DFT results

Al(dmap)Cl2 adsorbed on Al/Cu-terminated θ-CuAl2(101), dmap: 1-dimethylamino-2-propoxide by rev-vdW-DF2 -> C–O bond length in the adsorbate 1.45 Å, Al–N bond length in the adsorbate 2.09 Å, C–N bond length in the adsorbate 1.49 Å, d_max(Al-Cl) within the adsorbate 2.67 Å